DFT results

formula & symmetry & system & theory & remark & formation energy [eV/atom] \\
\hline
CaFeCoC$_{2}$ & I-4m2 & - & r2SCAN+rVV10 & doubtful: it includes the strain energy of another functional's geometry & -0.06 \\
Mg$_{2}$Pt$_{3}$Pd$_{8}$ & P-1 & - & DFT-PBEsol & - & -0.31 \\
K$_{4}$NiPdTe$_{4}$ & C2/m & - & DFT-PBEsol & - & -0.71 \\
Ga$_{2}$S$_{2}$Te & R-3m & - & r2SCAN+D4 & - & -0.49 \\
Tl$_{2}$MnBr$_{4}$Cl$_{2}$ & I4/mmm & - & DFT-PBEsol & - & -0.90 \\
Ir$_{2}$Co$_{5}$ & R-3m & - & optB88-vdW & doubtful: it includes the strain energy of another functional's geometry & 0.09 \\
Zr$_{2}$NbBi & P4/mmm & - & MACE-MPA-0 (machine-learned potential) & - & -0.17 \\
Mn$_{8}$N & Fm-3m & - & BEEF-vdW & doubtful: it includes the strain energy of another functional's geometry & -0.08 \\
CsRbNbCl$_{4}$Br$_{2}$ & I-4m2 & - & vdW-DF-cx & - & -2.05 \\
CdSn$_{5}$Te$_{5}$S & Cm & - & BEEF-vdW & doubtful: it includes the strain energy of another functional's geometry & -0.31 \\
Hf$_{3}$TaSe$_{4}$Te$_{4}$ & Cm & - & r2SCAN+D3(BJ) & - & -1.09 \\
BaPt & P63/mmc & - & SCAN+rVV10 & - & -0.93 \\
InGa$_{2}$Te$_{4}$ & I-42m & - & PET-OMAD-S (machine-learned potential) & doubtful: it relaxed to a cell whose proportions differ from the given one's by over 8% & -0.20 \\
NaLiMnI$_{4}$ & I-4 & - & DFT-PBEsol & - & -0.99 \\
CuB2C8N8 & - & sheet & DFT (r2SCAN) & - & 0.31 \\
TaW8 & I4/mmm & - & SevenNet-0 (machine-learned potential) & - & -0.10 \\